DFT results

## Co₂FeNPd (space group P4/mmm, no. 123)
MGGAC results
net magnetic moment: 1.36 μB per atom

## MgSn2Sb2 (space group Cmc21)
WC results
remark: doubtful: it includes the strain energy of another functional's geometry
formation energy: -0.08 eV per atom

## BaCuSbTe3 (space group P21/m)
HSE06 results
lattice constant a: 9.440 Å
lattice constant b: 4.418 Å
lattice constant c: 9.735 Å
density: 5.952 g/cm³
mean distance to the nearest neighbour: 2.923 Å
β of the conventional cell: 104.2 °

## Pb3ZnTe4 (space group P-43m)
GFN1-xTB (tight binding) results
volume: 40.1 Å³ per atom

## AgMn₂SbTe₄ (space group I4̄2m, no. 121), constrained to the AgCu₂SbTe₄ lattice
HSE06 results
remark: doubtful
theoretical band gap: 0.30 eV

## AlCu₆Ti₅ (space group Immm, no. 71)
r²SCAN results
density of states within about 0.4 eV of the Fermi level: 0.667 states/eV per atom
spin polarisation near the Fermi level: 17.43 %
largest spin moment on one atom: 0.965 μB

## CdI2-type SiS2 (space group P-3m1), +2.25% shear strain between [0001] and [11-20]
HSE06+D3 results
theoretical smallest direct gap: 2.893 eV
energy relative to the unstrained cell: 0.155 meV/atom
shear stress: 0.140 GPa

## AlBNAs (space group P3m1)
revTPSS results
remark: doubtful: it includes the strain energy of another functional's geometry
formation energy: -0.32 eV per atom

## HfRu4Ge3 (space group Pmmm)
v2-sregTM results
density of states within about 0.2 eV of the Fermi level: 0.200 states/eV per atom

## Ag5Ge (space group Amm2)
r²SCAN results
density: 9.736 g/cm³
mean distance to the nearest neighbour: 2.874 Å
lattice constant a: 4.743 Å
lattice constant b: 2.874 Å
lattice constant c: 15.31 Å
mean distance from the Ge site to its 12 nearest neighbours: 2.911 Å

## CdO (space group Fm-3m), -1% biaxial strain in the (001) plane
HSE06 results
remark: doubtful
theoretical band gap: 0.84 eV
experimental value: unstrained CdO (Fm-3m): optical gap 2.2 eV

## Cu6NbVTe8 (space group P-4m2)
MACE-MPA-0 (machine-learned potential) results
lowest optical phonon at the zone centre (negative if imaginary): 40.84 cm⁻¹